formula	space group	system	theory	remark	result
C2InSnTi4	#187	neutral titanium-site vacancy (site 1 of 2), 32-atom supercell	r²SCAN	-	mean outward displacement of first-shell atoms from the defect site 0.097 Å; greatest distance moved by any host atom 0.097 Å
As2Fe4Y	#136	silicon incorporated on the arsenic sublattice, 1-in-8 replacement	SOGGA	doubtful: it includes the strain energy of another functional's geometry	substitution energy 0.0 eV
Ba4O3	P-43m	-	AM05	-	polycrystalline shear modulus in the Voigt-Reuss-Hill approximation 11.11 GPa; E_Hill 30.50 GPa; elastic constant C11 47.65 GPa; elastic constant C12 35.87 GPa; elastic constant C44 16.98 GPa; ν (Hill average) 0.372
Fe3Co5	R-3m	-	WC	-	D(E) averaged from about 0.4 eV below to about 0.4 eV above EF 1.011 states/eV per atom; spin polarization ratio near the Fermi energy -69.64 %; largest atomic spin magnetic moment 2.784 μ_B